Task: estimate the HSE06+D3(BJ) result for a 2D slab of GeTaTe₄ in #36 (1-layer slab).
Answer: electron work function 4.52 eV

Q: What does DFT-LDA give for the (11-20) surface of SrGaSiH in P3m1 (4.2 Å film) (remark: doubtful: it includes the strain energy of another functional's geometry)?
A: The E_surf is 1.01 J/m2.

Q: What does optB88-vdW give for substitutional Pb on the Ag site in AgLa₄Pt₃ in #25 (1-in-4 replacement) (remark: doubtful: it includes the strain energy of another functional's geometry)?
A: The energy of substitution is -0.09 eV.

Task: estimate the r2SCAN+SOC result for a (101̄0)-oriented PtTe₂Ti₆ surface in #189 (slab thickness = 6.2 Å).
Answer: DOS near E_F (about ±0.2 eV) 1.478 states/eV per atom

Q: What does r2SCAN meta-GGA give for a neutral H interstitial in La4RhO7 in C2/m (36-atom cell, from the pure elements)?
A: The defect formation energy is -0.64 eV.

Q: What does BEEF-vdW give for the (100) surface of CaRh2Al2 in P4/mbm (11.1 Å film)?
A: The electron work function is 4.55 eV.

Task: estimate the HSE06 hybrid DFT result for BiO₇SbSi₂ in #5.
Answer: calculated band-gap energy 3.35 eV

Q: What does HSE06 hybrid DFT give for O₈Si₂TiZr in #82?
A: The calculated band-gap energy is 4.10 eV.

Q: What does r2SCAN meta-GGA give for Fe₄RhZr₅ in #123?
A: The ΔE_f is -0.21 eV/atom.

Q: What does GGA-PBEsol give for the neutral Cu self-interstitial in CuGaHg₂Te₄ in #82 (supercell size: 32 atoms, reference: pure elements) (remark: doubtful)?
A: The defect formation energy is 1.05 eV.

Task: estimate the SevenNet-0 (machine-learned potential) result for MgPbPd₄SnY in #12.
Answer: bulk elastic modulus 92 GPa

Task: estimate the r2SCAN meta-GGA result for a (110)-oriented Al₂CoTa surface in #123 (slab thickness = 6.0 Å) (remark: doubtful).
Answer: spin polarisation near the Fermi level 0.84 %

Task: estimate the r2SCAN meta-GGA result for Fe substituting for Cu in La2CuO4 in Cmce (1 in 4).
Answer: energy of substitution -1.47 eV

Q: What does r2SCAN meta-GGA give for neutral antisite Pd on the Mg sublattice in ordered Mg₀.₅Zn₀.₅Pd in #123 (supercell size: 32 atoms, reference: pure elements)?
A: The defect formation energy is 0.54 eV.

Task: estimate the HSE06 hybrid DFT result for InTi₅ in #38.
Answer: calculated band-gap energy 0.00 eV

Q: What does r2SCAN meta-GGA give for a (110)-oriented calcium silicon nitride surface in #122 (slab thickness = 9.2 Å)?
A: The E_surf is 1.61 J/m2.